Ti at the (530)[001] Σ17 symmetric tilt GB in bcc Mo, one solute atom per 0.87 nm² by DFT (r2SCAN) (remark: not checked against measurements) -> surface segregation energy from a substitutional site in bulk Mo, solute at its most stable site on either fracture surface (negative if bound) -0.27 eV
Cl at the coincidence boundary between Mo (110) and hexagonal wurtzite AlN (0001̄) terminated by N, one solute atom per 0.84 nm², matched at 6:5 surface cells, rotated by 19.5°, AlN strained by 1.4% and -0.6% by DFT (r2SCAN) (remark: not checked against measurements; an idealized interface, with no sites tried inside the AlN) -> E_seg,FS (solute, bulk Mo substitutional site to Mo fracture surface, negative if bound) -6.27 eV
Ge-segregated Mo(001)/TiN(001) coincidence interface, one solute atom per 0.79 nm², matched at 8:9 surface cells, rotated by 45°, TiN strained by -0.7% and -0.7% by DFT (r2SCAN) (remark: not checked against measurements; an idealized interface, with no sites tried inside the TiN) -> ΔE_seg^s, bulk Mo substitutional site → TiN fracture surface (negative if segregation is favored) 0.46 eV
Ti at the Mo/TaN coincidence phase boundary, (110) plane of Mo against the N-terminated (0001) plane of WC-type TaN, one solute atom per 1.05 nm², matched at 15:14 surface cells, rotated by 0.4°, TaN strained by 1.4% and -0.7% by DFT (r2SCAN) (remark: not checked against measurements; an idealized interface, with no sites tried inside the TaN; the fracture surfaces are metastable) -> E_seg,FS (solute, bulk Mo substitutional site to Mo fracture surface, negative if bound) -0.16 eV
P at the Mo(110)/Ru(0001) coincidence interface, one solute atom per 1.05 nm², matched at 15:16 surface cells, rotated by 24.7°, Ru strained by 3% and 0.9% by DFT (r2SCAN) (remark: not checked against measurements; an idealized interface, with no sites tried inside the Ru) -> surface segregation energy of the solute at the Ru fracture surface relative to a substitutional site in bulk Mo (negative = favorable) -2.44 eV
Ti at the coincidence interface of Mo(110) with Si-terminated 3C-SiC(111), one solute atom per 0.84 nm², matched at 6:5 surface cells, rotated by 19.5°, SiC strained by 2.3% and 0.2% by DFT (r2SCAN) (remark: not checked against measurements; an idealized interface, with no sites tried inside the SiC) -> E_seg,FS (solute, bulk Mo substitutional site to Mo fracture surface, negative if bound) -0.13 eV